Simulation summary

formula	space group	functional	remark	result	measured
rock-salt CsBr	-	revPBE	-	mean electron mass 0.38 m_e	-
yttrium aluminum oxide YAlO₃	R3̄c, rhombohedral	DFT-r2SCAN	doubtful: it includes the strain energy of another functional's geometry	energy of formation -3.6 eV/atom	YAlO3 (perovskite, Pnma): formation enthalpy -1813.4 kJ/mol (298 K)